GaAl4As5 in I-4 was studied in PET-MAD-S 1.6 (machine-learned potential), where its Hill-averaged shear modulus GH equals 39.96 GPa, its modulus of elasticity (Hill average) equals 100.0 GPa, its νH equals 0.252, its estimated Vickers hardness (empirical correlation) equals 6.033 GPa, its longitudinal wave speed cL in a polycrystal equals 5.484 km s⁻¹ and its S-wave velocity of the polycrystalline material equals 3.159 km s⁻¹. cubic SnSr₆SiNF in F4̄3m was studied in HSE06, where its density ρ equals 4.249 g/cm³, its average nearest-neighbour interatomic distance equals 2.747 Å, its a equals 10.33 Å and its average distance from the Si site to its 12 nearest neighbors equals 3.654 Å. hexagonal iron diboride in P6/mmm (at the lattice parameters of MoB₂) was studied in optB88-vdW, where its net magnetic moment μ equals 1.0 μB/atom. orthorhombic Tl₄Hg₂Cl₃F in C222 was studied in PBE0-1/3, where its calculated E_gap equals 3.9 eV. Within HSE06, hexagonal Cu₄PtSr in P6̄m2 is found to have a softest optical mode frequency at q = 0 (negative if unstable) of 73.55 cm-1. In3GaS3Se3 in R3 (-3% biaxial strain in the (0001) plane, other dimensions held) was studied in LDA, where its energy relative to the unstrained structure equals 26.66 meV atom⁻¹ and its average in-plane stress (σxx + σyy)/2 (tensile > 0) equals -6.848 GPa. VNb5N3 in Cm was studied in r2SCAN, where its calculated E_gap equals 0.0 eV. Within r2SCAN, tetragonal ordered Ba₀.₅Ca₀.₅InAlTe₄ in P422 (ε_biax = -1% in the (001) plane) is found to have a strain perpendicular to the (001) plane of 0.402 %. Within HSE06, rhombohedral Sc₃S₂ in R3̄m is found to have a near-Fermi-level density of states (DOS, window half-width ≈ 0.2 eV) of 0.575 states/eV per atom. LaLuCu2O2Se2 in P4mm (on the lattice of LaLuCu2O2Te2) was studied in r2SCAN (remark: without LO-TO splitting), where its top zone-centre optical mode equals 449 cm-1. Within r2SCAN, orthorhombic Ga₂B₄N₃P₃ in C222 is found to have a CBM effective mass of 0.25 m0. trigonal Al₂ScF₉ in P3̄m1 was studied in r2SCAN+D3(BJ)-ATM, where its direction-averaged optical dielectric constant equals 1.957, its directionally averaged long-wavelength refractive index equals 1.399 and its extraordinary minus ordinary refractive index equals 0.005.